Calculated properties

oP10-CrB4 / SCAN+rVV10 / E_f: -0.24 eV atom⁻¹
KO2Cl [C2/c] / HSE06 hybrid DFT / E_f: -0.66 eV atom⁻¹
In5AlP5As [P3m1] / r2SCAN meta-GGA / E_f: -0.42 eV atom⁻¹
In2Ga3As4P [I-4m2] / SCAN+rVV10 / E_f: -0.32 eV atom⁻¹
AgGaSiSe4 [No. 82] / WC / E_f: -0.43 eV atom⁻¹
Sc2ZrPt3 [No. 71] / DFT (PBEsol) / E_f: -1.14 eV atom⁻¹
TaNbCTe2 [No. 12] / BEEF-vdW / E_f: -0.49 eV atom⁻¹
HfNb2 [No. 189] / GAM / E_f: 0.27 eV atom⁻¹
ZrGa2 [No. 191] / rSCAN / E_f: -0.58 eV atom⁻¹
MgCd2Zn3Te6 [No. 156] / HSE06 hybrid DFT / E_f: -0.66 eV atom⁻¹
Zr2PtS4Se2 [No. 156] / HSE06+D3(BJ) / E_f: -1.34 eV atom⁻¹
NbWC [No. 156] / DFT (PBEsol) / E_f: -0.36 eV atom⁻¹
IrAuIn2 [No. 47] / BLYP (remark: doubtful: it includes the strain energy of another functional's geometry) / E_f: 0.13 eV atom⁻¹
chalcopyrite Ga0.5Al0.5N / DFT (PBEsol) / E_f: -1.06 eV atom⁻¹
WPd3In2 [P4/mmm] / LAK (remark: doubtful: it includes the strain energy of another functional's geometry) / E_f: -0.07 eV atom⁻¹
ZrMo3CN [Imm2] / vdW-DF-cx (remark: doubtful: it includes the strain energy of another functional's geometry) / E_f: -0.55 eV atom⁻¹
BaSrZrS4 [No. 11] / DFT-LDA (remark: doubtful: it includes the strain energy of another functional's geometry) / E_f: -1.92 eV atom⁻¹
Sr3AsIBr2 [P4/mmm] / HSE06 hybrid DFT / E_f: -1.94 eV atom⁻¹
Be2HgSSe2 [No. 36] / vdW-DF3-opt2 / E_f: -0.67 eV atom⁻¹
BaLi2HfSe3S [No. 8] / r2SCAN meta-GGA / E_f: -1.73 eV atom⁻¹
Pd2Ag3 [No. 166] / AM05 (remark: doubtful: it includes the strain energy of another functional's geometry) / E_f: -0.04 eV atom⁻¹
ScCuOSe [No. 129] / SCAN+rVV10 / E_f: -2.06 eV atom⁻¹
Ba8PdPtP2 [No. 12] / r2SCAN+SOC / E_f: -0.77 eV atom⁻¹
AgNi7 [P4/mmm] / DFT-LDA (remark: doubtful: it includes the strain energy of another functional's geometry) / E_f: 0.11 eV atom⁻¹